Computed values

Within revTPSS, ordered Sn0.75Ge0.25O2 (C222) is found to have an E_mix (ref. SnO2 and GeO2, both I41/amd) of 26.07 meV atom⁻¹.